DFT results

monoclinic S3SnTeZr (Cm, monoclinic) by rev-vdW-DF2 → average DOS within approximately ±0.4 eV of the Fermi level 0.185 states/eV per atom
orthorhombic Al3PtRu2 (Cmmm, orthorhombic) by LDA → average DOS within approximately ±0.4 eV of the Fermi level 0.372 states/eV per atom
orthorhombic Ir2Si (Pnma, orthorhombic), germanium dopant on a silicon site (GeSi), 1 in every 8 substituted by PBEsol → average DOS within approximately ±0.4 eV of the Fermi level 0.485 states/eV per atom
rhombohedral FeLiO6Pb2 (R3, rhombohedral) by r2SCAN → average DOS within approximately ±0.4 eV of the Fermi level 0.246 states/eV per atom, spin polarisation near the Fermi level -62.32 %, largest local magnetic moment (spin contribution) 1.372 μ_B
hexagonal Rh2YZn3 (P6/mmm, hexagonal), silver dopant on a rhodium site (AgRh), 1 in every 12 substituted by PBEsol → average DOS within approximately ±0.4 eV of the Fermi level 0.588 states/eV per atom
orthorhombic Cu4FeS2Se2 (Fmm2, orthorhombic) by PBEsol → average DOS within approximately ±0.4 eV of the Fermi level 0.421 states/eV per atom, spin polarisation near the Fermi level 29.35 %, largest local magnetic moment (spin contribution) 2.929 μ_B, mixing energy relative to FeCu4S4 and FeCu4Se4 in the I-42m structure 3.291 meV/atom
rhombohedral NiPt3Se8 (R-3m, rhombohedral) by GFN1-xTB (tight binding) → average DOS within approximately ±0.4 eV of the Fermi level 0.515 states/eV per atom
monoclinic Hf3S2Se6Ta (P2/m, monoclinic) by HLE17 → average DOS within approximately ±0.4 eV of the Fermi level 0.344 states/eV per atom
monoclinic B4Co3Fe5 (Cm, monoclinic), nickel dopant on an iron site (NiFe) (site 4 of 5), 1 in every 15 substituted by r²SCAN+rVV10 → average DOS within approximately ±0.4 eV of the Fermi level 0.499 states/eV per atom, spin polarisation near the Fermi level -50.71 %, total spin magnetic moment of the cell 45.27 μ_B, largest local magnetic moment (spin contribution) 2.656 μ_B
tetragonal GeTaY (I4/mmm, tetragonal), neutral tantalum self-interstitial (Ta_i), 30-atom supercell by r2SCAN → average DOS within approximately ±0.4 eV of the Fermi level 0.646 states/eV per atom
Zr2NbPt9 (P4/mmm), Zn substituting for Pt (site 2 of 4), 1 in 18 by HSE06 (remark: doubtful: the average over energy may be far from the value at the Fermi level itself, and can even change the other way) → average DOS within approximately ±0.4 eV of the Fermi level 0.590 states/eV per atom
C14 Laves phase ScTc2 (P63/mmc) by HSE03 → average DOS within approximately ±0.4 eV of the Fermi level 0.733 states/eV per atom